Calculated properties

## Mn2Rb3Br2Cl5 [I4/mmm]
HSE06 results
calculated min. direct gap: 5.41 eV

## PdNdKO3 [C2/m]
HSE06 results
remark: 4f levels left out
calculated min. direct gap: 2.60 eV

## RbMg2Cd2As3 [R-3m]
HSE06 results
calculated min. direct gap: 0.85 eV
calculated electronic band gap E_g with SOC included: 0.77 eV

## MgAl2Te3Se [P1]
GW (G0W0@r²SCAN) results
calculated min. direct gap: 3.58 eV
Z_VBM: 0.78
quasi-particle pole strength at the conduction band bottom: 0.81
calculated electronic band gap E_g with SOC included: 3.36 eV
calculated spin-orbit-corrected direct band-gap energy: 3.36 eV

## Cs2PBr5 [I4mm]
r²SCAN+rVV10 results
calculated min. direct gap: 2.76 eV

## CrTlP2O7 [P2_1/c]
HSE06 results
calculated min. direct gap: 4.91 eV
calculated electronic band gap E_g with SOC included: 4.85 eV

## La2NiPuO8 [P-1]
HSE06 results
calculated min. direct gap: 2.35 eV

## Tl3AcU2Te6 [C2/m]
HSE06 results
calculated min. direct gap: 1.40 eV